HF adsorbed on bare Si(111), with adatoms and rest atoms (2×2), coverage 0.65 per nm², intact
functional: HSE06-D3//r2SCAN+rVV10
remark: the same calculation in r2SCAN+rVV10 missed its lab check; at best metastable, as a reacted form is lower in r2SCAN+rVV10
adsorption energy (negative if bound): -0.39 eV

adsorbed NH3 on Ru(10-15) with preadsorbed C2H5 at 5.9 per nm², A = 1.35 nm²
functional: r2SCAN+rVV10//rev-vdW-DF2
remark: the same calculation in rev-vdW-DF2 missed its lab check on clean surfaces; the layer has a lower arrangement that the search missed; the search may have missed a lower arrangement of the layer
adsorption energy (negative if bound): -0.92 eV
change in adsorption energy from the clean surface (positive if weaker): 0.57 eV

AlMeCl2 adsorbed on amorphous Al2O3 with 7.2 OH per nm², coverage 0.90 × 10¹⁴ cm⁻², molecular state
functional: ωB97M-V//r2SCAN+rVV10
remark: not checked against measurements; one small patch, and a learned potential made the glass; counts from the monomer, though the vapour can be largely dimers; the surface is metastable, as it has a lower form
adsorption energy (negative if bound): -2.45 eV

CF4 on the clean rutile SnO2(110) surface, coverage 0.78 × 10¹⁴ cm⁻², molecular state
functional: RPBE-D3//r2SCAN+rVV10
remark: not checked against measurements; depends on the slab's thickness
adsorption energy (negative if bound): -0.14 eV

Si(OEt)4 adsorbed on bare rutile TiO2(110), coverage 0.87 × 10¹⁴ cm⁻², molecular state
functional: ωB97M-V//r2SCAN+rVV10
remark: not checked against measurements; depends on the slab's thickness; at best metastable, as a reacted form is lower in r2SCAN+rVV10
adsorption energy (negative if bound): -2.32 eV

CF3COOH adsorbed on bare α-MoO3(010), coverage 0.77 per nm², intact
functional: r2SCAN+rVV10
remark: not checked against measurements
adsorption energy (negative if bound): -0.52 eV

Ru(EtCp)2 adsorbed on TiN(111), with a full layer of O in the places of the next N, coverage 0.68 × 10¹⁴ cm⁻², molecular state
functional: vdW-DF2
remark: not checked against measurements; an idealized termination; a bond of the surface opens
adsorption energy (negative if bound): -1.50 eV

SiH3 on 2×1-reconstructed Si0.5Ge0.5(100) with both atoms of each dimer capped by one H, coverage 0.82 × 10¹⁴ cm⁻², molecular state
functional: ωB97M-V//r2SCAN+rVV10
remark: not checked against measurements; one random arrangement of the alloy; at best metastable, as a reacted form is lower in r2SCAN+rVV10; a bond of the surface opens
adsorption energy (negative if bound): -1.03 eV

H2 adsorbed on Si-terminated CoSi2(111) precovered with 2.0 Co(Cp) per nm², A = 1.49 nm²
functional: r2SCAN+rVV10//rev-vdW-DF2
remark: the same calculation in rev-vdW-DF2 missed its lab check on clean surfaces
adsorption energy (negative if bound): -0.08 eV

HF on p(2×1)-O/Mo(110), 0.5 ML O in threefold hollows, coverage 0.89 × 10¹⁴ cm⁻², molecular state
functional: r2SCAN+rVV10
remark: not checked against measurements; at best metastable, as a reacted form is lower in r2SCAN+rVV10
adsorption energy (negative if bound): -0.51 eV

CH3C(CH2)OH adsorbed on Ir(211)
functional: rev-vdW-DF2
remark: this method missed its lab check
adsorption energy (negative if bound): -2.11 eV
formation energy (against CH4(g), H2O(g) and H2(g)): 1.23 eV

H2Se adsorbed on the α-cristobalite SiO2 (101) surface (4.9 single silanols nm⁻²), coverage 0.61 × 10¹⁴ cm⁻², molecular state
functional: rev-vdW-DF2//r2SCAN+rVV10
remark: the same calculation in r2SCAN+rVV10 missed its lab check
adsorption energy (negative if bound): -0.36 eV

enol-Hacac(ads) on pristine MgO(100), coverage 0.71 × 10¹⁴ cm⁻², molecular state
functional: HSE06-D3//r2SCAN+rVV10
remark: at best metastable, as a reacted form is lower in r2SCAN+rVV10
adsorption energy (negative if bound): -1.08 eV

NiCp(NO) adsorbed on Ni-terminated δ-Ni2Si(100) (axes b < a < c)
functional: RPBE//rev-vdW-DF2
remark: the same calculation in rev-vdW-DF2 missed its lab check
adsorption energy (negative if bound): -1.34 eV
formation energy (against Ni(s), CH4(g), NH3(g), H2O(g) and H2(g)): 8.26 eV

PCl3 adsorbed on bare C54-TiSi2(001), coverage 0.64 per nm², intact
functional: optB88-vdW
remark: not checked against measurements; the thin slab distorts; the surface is metastable, as it has a lower form; at best metastable, as a reacted form is lower in r2SCAN+rVV10
adsorption energy (negative if bound): -1.39 eV

Zn(C2H5)(dmap) adsorbed on Ni(111), dmap: 1-dimethylamino-2-propoxide
functional: RPBE//rev-vdW-DF2
remark: the same calculation in rev-vdW-DF2 missed its lab check
adsorption energy (negative if bound): -0.32 eV
formation energy (against Zn(s), CH4(g), H2O(g), NH3(g) and H2(g)): 7.37 eV

TiCl4 adsorbed on bare zinc-blende ZnS(110), coverage 0.82 per nm², intact
functional: r2SCAN+rVV10
remark: this method missed its lab check
adsorption energy (negative if bound): -0.83 eV

H2O/AlN(0001) with NH2 and NH3 on the top-layer Al atoms in a 3:1 ratio, coverage 1.00 × 10¹⁴ cm⁻², molecular state
functional: RPA+rSE@PBEsol//r2SCAN+rVV10
remark: not checked against measurements; the slab has an unscreened polarization field
adsorption energy (negative if bound): -0.31 eV

SiCl4* on Ni/Si-terminated NiSi(111)
functional: r2SCAN+rVV10//rev-vdW-DF2
remark: the same calculation in rev-vdW-DF2 missed its lab check
adsorption energy (negative if bound): -0.44 eV
formation energy (against HCl(g), SiH4(g) and H2(g)): -3.76 eV

SiH3(NiPr2) adsorbate on a substrate-free MoS2 monolayer, coverage 0.72 × 10¹⁴ cm⁻², molecular state
functional: HSE06-D3//r2SCAN+rVV10
remark: not checked against measurements
adsorption energy (negative if bound): -0.74 eV

AlH(CH3)Br adspecies on the Al termination of Al3Ta(110)
functional: RPBE//rev-vdW-DF2
remark: the same calculation in rev-vdW-DF2 missed its lab check
adsorption energy (negative if bound): -1.36 eV
formation energy (against Al(s), HBr(g), CH4(g) and H2(g)): -1.36 eV

CH3CH2CH3* on Hf/N-terminated HfN(100)
functional: rev-vdW-DF2
remark: this method missed its lab check; the program warned about an electronic state
adsorption energy (negative if bound): -0.40 eV
formation energy (against CH4(g) and H2(g)): 0.94 eV

Ir(EtCp)(cod) adsorbed on Al/Ir-terminated IrAl(110), cod: 1,5-cyclooctadiene
functional: rev-vdW-DF2
remark: this method missed its lab check
adsorption energy (negative if bound): -0.97 eV
formation energy (against Ir(s), CH4(g) and H2(g)): 14.42 eV

Rh(acac)(CO)2 adsorbed on Rh(111) precovered with 5.1 H per nm², 1.57 nm² cell, acac: acetylacetonate
functional: r2SCAN+rVV10//rev-vdW-DF2
remark: the same calculation in rev-vdW-DF2 missed its lab check on clean surfaces; the slab's lower magnetic state isn't used
adsorption energy (negative if bound): -3.82 eV
change in adsorption energy from the clean surface (positive if weaker): 0.12 eV

TiF4 adsorbed on the amorphous HfO2 surface carrying 6.7 OH per square nanometre, coverage 0.84 × 10¹⁴ cm⁻², molecular state
functional: r2SCAN+rVV10
remark: not checked against measurements; partly dissociated, with a bond stretched by over 18%; one small patch, and a learned potential made the glass; a bond of the surface opens
adsorption energy (negative if bound): -2.52 eV

HCl adsorbed on β-Si3N4(0001) with 6.0 F and 6.0 NH per nm², coverage 0.67 per nm², intact
functional: rev-vdW-DF2//r2SCAN+rVV10
remark: not checked against measurements
adsorption energy (negative if bound): -0.22 eV

SiH4 adsorbate on a substrate-free WS2 monolayer, coverage 0.72 × 10¹⁴ cm⁻², molecular state
functional: ωB97M-V//r2SCAN+rVV10
remark: not checked against measurements
adsorption energy (negative if bound): -0.23 eV

H2Se on the bare NiAl(110) surface, coverage 1.08 × 10¹⁴ cm⁻², molecular state
functional: RPBE
remark: the same calculation in r2SCAN+rVV10 missed its lab check; at best metastable, as a reacted form is lower in r2SCAN+rVV10
adsorption energy (negative if bound): -0.02 eV

H2S on the bare GaSb(110) surface, coverage 0.63 × 10¹⁴ cm⁻², molecular state
functional: r2SCAN+rVV10
remark: this method missed its lab check
adsorption energy (negative if bound): -0.78 eV

HF adspecies on the Si-terminated (011) surface of IrSi (cell axes b < a < c)
functional: rev-vdW-DF2
remark: this method missed its lab check
adsorption energy (negative if bound): -0.32 eV

CF on the bare RuAl(110) surface, coverage 1.00 × 10¹⁴ cm⁻², molecular state
functional: r2SCAN+rVV10
remark: this method missed its lab check; at best metastable, as a reacted form is lower in r2SCAN+rVV10
adsorption energy (negative if bound): -5.39 eV

HF adsorbed on the hydroxylated monoclinic ZrO2 (001) surface (7.5 bridging OH/nm²), coverage 0.93 × 10¹⁴ cm⁻², molecular state
functional: RPBE-D3//r2SCAN+rVV10
remark: not checked against measurements; at best metastable, as a reacted form is lower in r2SCAN+rVV10
adsorption energy (negative if bound): -0.34 eV